Computed values

Task: estimate the ωB97M-V//ωB97X-D3(BJ) result for gaseous MnCp(CO)(PH3)⁺ (sextet, cation of: carbonyl(cyclopentadienyl)(phosphine)manganese) (remark: a ground state's spin is unsure).
Answer: electronic energy of the quartet relative to the sextet 0.03 eV